DFT results

Within DD-r2SCAN, N_O–Ga_Al in theta-aluminium oxide in C2/m (minimum-energy configuration at every charge state) (remark: the supercell may bias an open shell's anisotropy; not checked against measurements) is found to have an algebraically smallest eigenvalue of Pij, the elastic dipole tensor, in the 0 charge state (positive if the crystal expands) of 4.1 eV, a middle principal value of the elastic dipole tensor Pij at q = 0 (positive = expands the crystal) of 7.2 eV and a highest principal component of the elastic dipole tensor, P_max (charge state 0, positive for expansion of the host) of 7.4 eV.
Be on Al's site next to Hf on Al's site in wurtzite AlN in P63mc (in its lowest form at each charge) was studied in DFT (r2SCAN) (remark: not checked against measurements), where its algebraically smallest eigenvalue of Pij, the elastic dipole tensor, in the 0 charge state (positive if the crystal expands) equals -0.6 eV, its middle principal value of the elastic dipole tensor Pij at q = 0 (positive = expands the crystal) equals 6.4 eV and its highest principal component of the elastic dipole tensor, P_max (charge state 0, positive for expansion of the host) equals 6.8 eV.
Cu_i–Lu_Hf in monoclinic hafnium dioxide in P2_1/c (minimum-energy configuration at every charge state) was studied in DFT (r2SCAN) (remark: not checked against measurements), where its algebraically smallest eigenvalue of Pij, the elastic dipole tensor, in the 0 charge state (positive if the crystal expands) equals 10.2 eV, its middle principal value of the elastic dipole tensor Pij at q = 0 (positive = expands the crystal) equals 13.9 eV and its highest principal component of the elastic dipole tensor, P_max (charge state 0, positive for expansion of the host) equals 18.1 eV.
Li_i–Fe_Ga in wurtzite gallium(III) nitride (minimum-energy configuration at every charge state) was studied in DD-r2SCAN (remark: not checked against measurements), where its algebraically smallest eigenvalue of Pij, the elastic dipole tensor, in the 0 charge state (positive if the crystal expands) equals 8.2 eV, its middle principal value of the elastic dipole tensor Pij at q = 0 (positive = expands the crystal) equals 9.6 eV and its highest principal component of the elastic dipole tensor, P_max (charge state 0, positive for expansion of the host) equals 10.3 eV.
Within DD-r2SCAN, a vanadium interstitial defect paired with an Au substitutional in diamond cubic elemental silicon (minimum-energy configuration at every charge state) (remark: the spin is unsure) is found to have an algebraically smallest eigenvalue of Pij, the elastic dipole tensor, in the 0 charge state (positive if the crystal expands) of 2.9 eV, a middle principal value of the elastic dipole tensor Pij at q = 0 (positive = expands the crystal) of 5.4 eV and a highest principal component of the elastic dipole tensor, P_max (charge state 0, positive for expansion of the host) of 8.9 eV.
Within hybrid DFT (HSE06), Mg on Si's site next to a vacancy of C in 4H-SiC in P63mc (in its lowest form at each charge) (remark: not checked against measurements) is found to have a lowest eigenvalue of the elastic dipole tensor in charge state -1, with the Fermi level at the VBM (positive for lattice expansion) of -1.5 eV, an intermediate principal value of the force dipole tensor (elastic dipole, positive for dilation of the crystal) in the -1 charge state, EF at the valence band top of 3.0 eV and a highest principal component of the elastic dipole tensor, P_max (charge state -1, Fermi level at the valence band maximum, positive for expansion of the host) of 17.2 eV.